Simulation summary

## Fe₂CuNi₅ (Pmmm), (001) plane strained biaxially by +1%, remaining dimensions unchanged
RPBE results
net spin moment: 1.1 μ_B/atom

## SrFeCO2 (P4/mmm), +0.75% uniaxial strain along [001]
PBEsol results
net spin moment: 0.3 μ_B/atom

## NiPS₃ (C2/m), under biaxial strain of -0.5% in the (001) plane
SCAN results
net spin moment: 0.0 μ_B/atom

## AgCo₂Sn (Pmm2)
PBE results
net spin moment: 0.6 μ_B/atom

## CrMnTe2 (P-3m1)
r²SCAN results
remark: doubtful: it relaxed to a cell whose proportions differ from the given one's by over 8%
net spin moment: 2.2 μ_B/atom

## Ni₃Fe (Pmmn)
PBE results
net spin moment: 1.2 μ_B/atom
observed: Ni3Fe (Cu3Au type, Pm-3m): saturation moment per atom = 1.2 μB (ordered, approximate)

## La₃TiO₆ (Pm)
HSE06 results
net spin moment: 0.1 μ_B/atom

## CoIr₂RuSi₄ (Pm), pressure: 6 GPa
PBEsol results
net spin moment: 0.0 μ_B/atom

## MnFe₄Co₂Ni₃ (P4mm), cell parameters taken from MnFe₄Pd₂Ni₃
r²SCAN results
net spin moment: 2.1 μ_B/atom

## MnZrO₃ (R3̄)
r²SCAN results
net spin moment: 0.0 μ_B/atom

## WNb₂VO₈ (Pm)
r²SCAN results
net spin moment: 0.2 μ_B/atom

## MnTiCl₆, two-dimensional structure, biaxially strained in plane by +1.2%
PBE+D2 results
net spin moment: 0.6 μ_B/atom

## honeycomb Na₂IrO₃, uniaxial strain ∥ [010]: +2.4%
r²SCAN results
net spin moment: 0.2 μ_B/atom

## MnCoPt₂ (Pmmm), uniaxial strain ∥ [100]: -3.6%
LDA results
net spin moment: 0.0 μ_B/atom

## PbFeCO₂ (P4/mmm)
LAK results
net spin moment: 0.4 μ_B/atom

## VTaSe₄ (P6̄m2), FM
vdW-DF-cx results
net spin moment: 0.1 μ_B/atom